## YPb (Cmcm)
derived from the RPA on formation and cohesion (on PBEsol's orbitals) results
formation energy of a compound per Pb atom by the RPA: -1.28 eV

## silver indium telluride chalcopyrite
HSEsol results
computed band gap: 0.96 eV
observed: band gap = 1.0 eV (bulk)

## BaB₂C₄ (Ama2, no. 40)
r²SCAN results
volume: 13.3 Å³/atom

## V5SnC3H (Pmn21)
GGA-PBE results
formation energy: -0.41 eV/atom

## AgAuF6 (R-3m)
r²SCAN results
formation energy: -1.15 eV/atom

## ScTiCu3Al (R3m), no spin
r²SCAN results
density: 5.89 g/cm³
cohesive energy: 4.25 eV/atom
states at Fermi level: 0.86 per eV per atom

## Ba3SiO3 (I-42m)
r²SCAN results
volume: 21.8 Å³/atom

## Hf3Pd2CuAl3 (P-62m)
r²SCAN results
net magnetic moment: 0.00 μB/atom

## TiP₂O₆ (R-3, no. 148), gap: G0W0, wavelength: 589, thickness: 500
r2SCAN+rVV10 results
computed Kane energy of the transition across the least direct gap: 0.51 eV

## BeSe₂O₅ (C2/c, no. 15)
r2SCAN+rVV10 results
computed least direct gap: 3.93 eV

## TlBOF₂ (Pnma, no. 62)
r²SCAN results
formation energy: -2.49 eV/atom

## VMn₂F₆ (P4₂/mnm, no. 136)
GGA-PBE results
formation energy: -2.37 eV/atom

## GdBiTe (P4/nmm)
r²SCAN results
density: 8.99 g/cm³
energy above competing phases: -27 meV/atom
cohesive energy: 4.05 eV/atom
states at Fermi level: 0.11 per eV per atom

## IrTeCl (P2₁/m, no. 11)
r2SCAN+D4 results
net magnetic moment: 0.00 μB/atom

## Th2B2C3 (Pnnm)
r²SCAN results
volume: 13.7 Å³/atom

## LuKRb₂Br₆ (Pc, no. 7)
r2SCAN+rVV10 results
density: 3.97 g/cm³
energy above competing phases: 23 meV/atom
cohesive energy: 3.65 eV/atom